{"formula": "A15 V3Sn", "case": "-0.5% [110] uniaxial strain", "xc": "HSE06 hybrid DFT", "electronic density of states near the Fermi level (within about 0.2 eV) [states/eV per atom]": 0.808, "strain energy E_s [meV atom⁻¹]": -0.034, "stress along the uniaxial loading direction (positive for tension) [GPa]": 0.034}
{"formula": "ordered Mg0.5Cd0.5Ag", "sg": "Fm-3m", "xc": "DFT-LDA", "electronic density of states near the Fermi level (within about 0.2 eV) [states/eV per atom]": 0.265, "average Fermi velocity [10⁵ m/s]": 13.71}
{"formula": "V4NiPd", "sg": "Cmmm", "case": "+3% biaxial strain in the (001) plane", "xc": "rMS-RPBEl", "electronic density of states near the Fermi level (within about 0.2 eV) [states/eV per atom]": 1.094}
{"formula": "Pt6AuAs", "sg": "Fm-3m", "xc": "HISS", "electronic density of states near the Fermi level (within about 0.2 eV) [states/eV per atom]": 0.615}
{"formula": "V2MoTe6", "sg": "C2/m", "case": "-2.25% [010] uniaxial strain", "xc": "rVV10", "electronic density of states near the Fermi level (within about 0.2 eV) [states/eV per atom]": 0.512, "strain energy E_s [meV atom⁻¹]": 4.118, "stress along the uniaxial loading direction (positive for tension) [GPa]": -2.102}
{"formula": "SiRu2O6", "sg": "P-31m", "xc": "PBEsol+SOC", "electronic density of states near the Fermi level (within about 0.2 eV) [states/eV per atom]": 0.671, "maximum local spin moment [μB]": 0.377, "largest absolute orbital contribution to an atom's magnetic moment [μB]": 0.014}
{"formula": "MoVB4", "sg": "P6/mmm", "xc": "AM05", "electronic density of states near the Fermi level (within about 0.2 eV) [states/eV per atom]": 0.416}
{"formula": "MgSc2Pd3", "sg": "P4/mmm", "case": "+3.6% [110] uniaxial strain", "xc": "DFT (PBEsol)", "remark": "doubtful", "electronic density of states near the Fermi level (within about 0.2 eV) [states/eV per atom]": 0.511}
{"formula": "ScRhIr2", "sg": "P4/mmm", "xc": "PBEsol+SOC", "electronic density of states near the Fermi level (within about 0.2 eV) [states/eV per atom]": 1.008}
{"formula": "CaLaN4", "sg": "C2", "xc": "SCAN+rVV10", "electronic density of states near the Fermi level (within about 0.2 eV) [states/eV per atom]": 0.476}
{"formula": "ZrNbRe2", "sg": "P4/mmm", "case": "strained +1.12% in shear between [100] and [001]", "xc": "r2SCAN meta-GGA", "electronic density of states near the Fermi level (within about 0.2 eV) [states/eV per atom]": 0.572, "average Fermi velocity [10⁵ m/s]": 5.533, "strain energy E_s [meV atom⁻¹]": 0.623, "shear stress [GPa]": 1.077}
{"formula": "WRuIrRh", "sg": "Pmmm", "case": "on the lattice of WRuIrCo", "xc": "AM05", "electronic density of states near the Fermi level (within about 0.2 eV) [states/eV per atom]": 0.445, "average Fermi velocity [10⁵ m/s]": 5.960}
{"formula": "Sr2Mg2PdPtSi4", "sg": "C222", "case": "(100) biaxial strain, ε = +2.25%", "xc": "r2SCAN meta-GGA", "electronic density of states near the Fermi level (within about 0.2 eV) [states/eV per atom]": 0.308, "strain energy E_s [meV atom⁻¹]": 10.32, "average of the two in-plane principal stresses (tension taken as positive) [GPa]": 3.679}
{"formula": "Mg4AuAl", "sg": "I422", "xc": "r2SCAN meta-GGA", "electronic density of states near the Fermi level (within about 0.2 eV) [states/eV per atom]": 0.356, "directionally averaged bare plasma frequency [eV]": 6.272, "intraband plasma frequency ω_p (E ∥ ab) [eV]": 6.264, "c-axis Drude plasma frequency [eV]": 6.287, "orientation-averaged ρλ product [10⁻¹⁶ Ω m²]": 12.08, "basal-plane ρλ [10⁻¹⁶ Ω m²]": 11.79}
{"formula": "Pt2Cd2SSe3", "sg": "R3m", "xc": "r2SCAN meta-GGA", "electronic density of states near the Fermi level (within about 0.2 eV) [states/eV per atom]": 0.344}
{"formula": "TaWMo4", "sg": "P-3m1", "xc": "HSE06 hybrid DFT", "electronic density of states near the Fermi level (within about 0.2 eV) [states/eV per atom]": 0.379}
{"formula": "Ag5SnSb", "sg": "P4/mmm", "xc": "r²SCAN+SOC", "electronic density of states near the Fermi level (within about 0.2 eV) [states/eV per atom]": 0.284}
{"formula": "LaIr5Al2", "sg": "I4/mmm", "case": "on the lattice of LaPt5Al2", "xc": "optB88-vdW", "electronic density of states near the Fermi level (within about 0.2 eV) [states/eV per atom]": 0.744}
{"formula": "Pd4Ni", "sg": "I4/mmm", "case": "-2% [110] uniaxial strain", "xc": "HSE06 hybrid DFT", "electronic density of states near the Fermi level (within about 0.2 eV) [states/eV per atom]": 0.474, "electron spin polarization in an energy window around E_F [%]": -58.19, "maximum local spin moment [μB]": 1.364, "strain energy E_s [meV atom⁻¹]": 1.561, "stress along the uniaxial loading direction (positive for tension) [GPa]": -1.643}
{"formula": "Zr2Nb2CN", "sg": "P2/m", "xc": "HSE06 hybrid DFT", "electronic density of states near the Fermi level (within about 0.2 eV) [states/eV per atom]": 0.306}
{"formula": "VNb2N3", "sg": "Cm", "case": "using the TaNb2N3 cell parameters", "xc": "HISS", "electronic density of states near the Fermi level (within about 0.2 eV) [states/eV per atom]": 0.036}
{"formula": "V2GaC", "sg": "P63/mmc", "case": "(0001) biaxial strain, ε = -1.5%", "xc": "DFT (PBEsol)", "electronic density of states near the Fermi level (within about 0.2 eV) [states/eV per atom]": 0.557, "strain energy E_s [meV atom⁻¹]": 5.673, "average of the two in-plane principal stresses (tension taken as positive) [GPa]": -5.396}
{"formula": "BaMg4Sn2Si", "sg": "P4/mmm", "xc": "DFT-LDA", "electronic density of states near the Fermi level (within about 0.2 eV) [states/eV per atom]": 0.240}
{"formula": "LaAuGe", "sg": "P-6m2", "xc": "DFT (PBEsol)", "electronic density of states near the Fermi level (within about 0.2 eV) [states/eV per atom]": 0.703, "average Fermi velocity [10⁵ m/s]": 3.171, "directionally averaged bare plasma frequency [eV]": 3.246, "intraband plasma frequency ω_p (E ∥ ab) [eV]": 3.104, "c-axis Drude plasma frequency [eV]": 3.513, "orientation-averaged ρλ product [10⁻¹⁶ Ω m²]": 18.71}
{"formula": "SrCd3Ga", "sg": "I4mm", "xc": "DFT-LDA", "electronic density of states near the Fermi level (within about 0.2 eV) [states/eV per atom]": 0.454}
{"formula": "ZrAuZn2", "sg": "Fm-3m", "xc": "HSE06 hybrid DFT", "electronic density of states near the Fermi level (within about 0.2 eV) [states/eV per atom]": 0.405, "average Fermi velocity [10⁵ m/s]": 5.735, "Hill shear modulus [GPa]": 41.53, "aggregate Young's modulus Y (VRH) [GPa]": 112.0, "C11 [GPa]": 160.8, "C12 [GPa]": 104.7}
{"formula": "TiNb2N", "sg": "P4/nmm", "case": "using the HfNb2N cell parameters", "xc": "HSE12s", "electronic density of states near the Fermi level (within about 0.2 eV) [states/eV per atom]": 0.525}
{"formula": "CaCoRuGe2", "sg": "I-4m2", "xc": "PBEsol+SOC", "electronic density of states near the Fermi level (within about 0.2 eV) [states/eV per atom]": 0.575}
{"formula": "Ca2La2Ru", "sg": "P4/mmm", "xc": "r2SCAN meta-GGA", "electronic density of states near the Fermi level (within about 0.2 eV) [states/eV per atom]": 0.891, "directionally averaged bare plasma frequency [eV]": 2.694, "intraband plasma frequency ω_p (E ∥ ab) [eV]": 2.813, "orientation-averaged ρλ product [10⁻¹⁶ Ω m²]": 28.34, "basal-plane ρλ [10⁻¹⁶ Ω m²]": 26.09}
{"formula": "BaRh2As2", "sg": "I4/mmm", "case": "on the lattice of BaRh2P2", "xc": "HISS", "electronic density of states near the Fermi level (within about 0.2 eV) [states/eV per atom]": 0.363}
{"formula": "1T-niobium diselenide", "case": "+1.5% [1-100] uniaxial strain", "xc": "r²SCAN+D3(BJ)", "electronic density of states near the Fermi level (within about 0.2 eV) [states/eV per atom]": 0.616, "average Fermi velocity [10⁵ m/s]": 4.431, "strain energy E_s [meV atom⁻¹]": 1.535, "stress along the uniaxial loading direction (positive for tension) [GPa]": 1.763}
{"formula": "copper dialuminide", "sg": "Cmcm", "xc": "DFT (PBEsol)", "electronic density of states near the Fermi level (within about 0.2 eV) [states/eV per atom]": 0.341, "directionally averaged bare plasma frequency [eV]": 9.701, "orientation-averaged ρλ product [10⁻¹⁶ Ω m²]": 6.364}